Calculated properties

Crystal & Symmetry & Method & Valence-band separation E$_{v1}$ − E$_{v2}$ [eV] \\
\hline
CsLaO$_{2}$ & P6$_{3}$/mmc & r2SCAN meta-GGA & 0.00 \\
CsKBeBr4 & P21/m & r2SCAN+rVV10 & 0.00 \\
LaZnInSe$_{3}$ & Cmcm & r2SCAN+rVV10 & 0.48 \\
Rb$_{2}$AgSbS$_{4}$ & P2$_{1}$/c & r2SCAN+rVV10 & 0.00 \\
Cs$_{2}$Cu$_{2}$Sb$_{2}$Se$_{5}$ & P-1 & r2SCAN+rVV10 & 0.21 \\
CsCdP$_{3}$O$_{9}$ & Pnma & r2SCAN meta-GGA & 0.00 \\
cubic Mg$_{3}$B$_{7}$O$_{13}$Br & - & r2SCAN meta-GGA & 0.00 \\
K$_{3}$PrBi$_{2}$Se$_{6}$ & C2/m & r2SCAN+rVV10 & 0.10 \\
C$_{9}$H$_{6}$CrO$_{3}$ & P2$_{1}$/m & r2SCAN+rVV10 & 0.00 \\
TiP2O7 & P21/c & r2SCAN meta-GGA & 0.00 \\
MgZrTeO$_{6}$ & P-31c & r2SCAN meta-GGA & 0.00 \\
Cs$_{2}$K$_{2}$ZnSb$_{2}$ & R-3m & r2SCAN+rVV10 & 0.07 \\
Ba$_{2}$YAlO$_{5}$ & P2$_{1}$/c & r2SCAN meta-GGA & 0.00 \\
BaMg$_{2}$Zr$_{2}$O$_{7}$ & I4/mmm & r2SCAN meta-GGA & 0.00 \\
Ca$_{4}$As$_{2}$Te & Fd-3m & r2SCAN+rVV10 & 0.00 \\
4H-Ge & - & r2SCAN meta-GGA & 0.00 \\